Calculated properties

When GaAs (F-43m) is measured, the shear modulus is 46.6 GPa and the Young's modulus is 117 GPa. At the RPBE+D3 level, wurtzite gallium monoarsenide shows a Voigt–Reuss–Hill shear modulus of 40.07 GPa, an isotropic Young's modulus in the Voigt–Reuss–Hill (VRH) scheme of 100.0 GPa, a single-crystal elastic constant C11 of 124.7 GPa, a single-crystal elastic constant C12 of 43.46 GPa and a single-crystal elastic constant C13 of 27.38 GPa.
According to MACE-MPA-0 (machine-learned potential), tetragonal V₂CrAu (space group P4/mmm, tetragonal) (remark: doubtful: it relaxed to a cell whose proportions differ from the given one's by over 8%) has a Voigt–Reuss–Hill shear modulus of 30.15 GPa, an isotropic Young's modulus in the Voigt–Reuss–Hill (VRH) scheme of 84.77 GPa, a single-crystal elastic constant C11 of 213.1 GPa, a single-crystal elastic constant C12 of 110.9 GPa, a single-crystal elastic constant C13 of 132.7 GPa and a single-crystal elastic constant C33 of 174.4 GPa.
According to PET-MAD-S 1.6 (machine-learned potential), In4Ga2Sb3As3 (space group Cm) has a Voigt–Reuss–Hill shear modulus of 25.75 GPa, an isotropic Young's modulus in the Voigt–Reuss–Hill (VRH) scheme of 65.96 GPa, a polycrystalline Poisson's ratio ν (Hill average) of 0.281, an estimated Vickers hardness (empirical correlation) of 3.888 GPa, a longitudinal wave velocity of the polycrystalline aggregate of 3.899 km s⁻¹ and an aggregate shear-wave velocity VS of 2.152 km s⁻¹.
At the SevenNet-0 (machine-learned potential) level, hexagonal ThCu₂H₂ (space group P6/mmm, hexagonal) shows a Voigt–Reuss–Hill shear modulus of 32.77 GPa, an isotropic Young's modulus in the Voigt–Reuss–Hill (VRH) scheme of 90.47 GPa, a single-crystal elastic constant C11 of 176.6 GPa, a single-crystal elastic constant C12 of 98.20 GPa, a single-crystal elastic constant C13 of 106.3 GPa and a single-crystal elastic constant C33 of 159.0 GPa.